Computed values

Q: What does r²SCAN+D3(BJ) give for C2Cl4S2 [P2_1/c] (at 1.5 GPa)?
A: The lattice parameter along the a axis is 6.230 Å, the unit-cell parameter b is 5.737 Å, the lattice parameter c is 8.945 Å, the ρ_calc is 2.415 g cm⁻³, the average distance from each atom to its closest neighbor is 1.786 Å and the distance from sulfur to the closest atom in its first coordination shell is 1.817 Å.